chalcopyrite ZnGeP2, Cd dopant on a Ge site, 1 in 8
functional: r2SCAN
a-axis length: 5.435 angstrom
lattice constant c: 10.91 angstrom
average bond length at the dopant site (4 nearest neighbors): 2.515 angstrom
ΔV_atom/V_atom: 1.259 %

CaMg8Al4 (C2/m)
functional: r2SCAN
a-axis length: 11.44 angstrom
lattice constant b: 9.966 angstrom
lattice constant c: 5.623 angstrom